First-principles data

rVV10 gives ScB2N3 (space group C2/m) an average distance from the Sc site to its 3 nearest neighbors of 2.199 Å.